## FeIr3Sn4 (R3), +2.4% biaxial strain in the (0001) plane
DFT-PBEsol results
remark: not the ground state
cell length a: 7.443 Å
c-axis lattice parameter: 8.555 Å
density ρ: 13.44 g/cc
nearest-neighbor distance averaged over all atoms: 2.650 Å
shortest Ir nearest-neighbour distance: 2.652 Å
maximum first-shell bond length around iridium: 3.457 Å

## ZrN (P6<sub>3</sub>/mmc), (0001)-plane biaxial strain: -1.6%
DFT-PBEsol results
remark: doubtful
average electron speed at the Fermi level: 4.882 10⁵ m/s

## TlGaSeTe (Fmmm)
DFT-PBEsol results
ΔH<sub>f</sub>: -0.42 eV per atom

## RhCu<sub>5</sub>Al<sub>2</sub> (R-3m)
DFT-PBEsol results
ΔH<sub>f</sub>: -0.24 eV per atom

## ordered AsGa<sub>0.75</sub>Al<sub>0.25</sub>N<sub>2</sub> (P-4), lattice fixed to that of In<sub>4</sub>Ga<sub>3</sub>AlN<sub>8</sub>
DFT-PBE results
density of states within about 0.4 eV of the Fermi energy: 0.203 states/eV per atom

## Pd<sub>2</sub>BiSb (P-6m2)
DFT-PBE results
mean atomic volume: 22.2 Å³ per atom

## ordered Ba<sub>0.5</sub>Sr<sub>0.5</sub>ZrS<sub>3</sub> (P-6m2)
DFT-PBEsol results
mean atomic volume: 24.0 Å³ per atom

## FeVSi<sub>2</sub> (P2<sub>1</sub>)
DFT-r2SCAN results
remark: doubtful: it includes the strain energy of another functional's geometry
ΔH<sub>f</sub>: -0.28 eV per atom

## NaLaZr<sub>2</sub>O<sub>6</sub> (P4/mmm), pressure: 2 GPa
SevenNet-0 (machine-learned potential) results
mean atomic volume: 14.2 Å³ per atom

## FeCl<sub>3</sub>, atomically thin sheet
DFT (LDA) results
remark: not the ground state
work function φ: 6.61 eV

## Mn<sub>2</sub>PtPd (P4/mmm)
DFT-PBE results
remark: not the ground state
net magnetization: 2.24 μ_B/atom

## CdCl<sub>2</sub>, atomically thin sheet
revPBE+D3(BJ) results
IP: 7.96 eV

## rock-salt TaC (Fm-3m)
revPBE results
ΔH<sub>f</sub>: -0.68 eV per atom
measured: formation enthalpy -143.09 kJ/mol (298 K)

## PbSi3C4 (P3m1), +0.75% uniaxial strain along [11-20]
MACE-MPA-0 (machine-learned potential) results
mean atomic volume: 12.5 Å³ per atom

## alpha-BiFeO<sub>3</sub>, under uniaxial strain of +1.6% in the [0001] direction, other dimensions fixed
DFT-PBE results
remark: not the ground state
nearest-neighbor distance averaged over all atoms: 2.055 Å
shortest O nearest-neighbour distance: 1.983 Å
maximum first-shell bond length around oxygen: 2.075 Å

## La<sub>2</sub>ScAlO<sub>6</sub> (I4/m), (001)-plane biaxial strain: +1%
DFT-r2SCAN results
remark: doubtful
hole eff. mass (directional harmonic avg.): 1.044 m0